First-principles data

CsCl-type RhMg (space group Pm-3m)
functional: r²SCAN
pressure derivative of the highest mode frequency: 3.8 cm-1/GPa
mode gamma of the highest-energy phonon: 1.70
lowest mode gamma of vibrations at 50 cm-1 or higher: 1.7
bulk modulus B: 128 GPa

AlZnAsS (space group R3m)
functional: r²SCAN
pressure derivative of the highest mode frequency: 6.8 cm-1/GPa
mode gamma of the highest-energy phonon: 1.24
lowest mode gamma of vibrations at 50 cm-1 or higher: -0.8
bulk modulus B: 74 GPa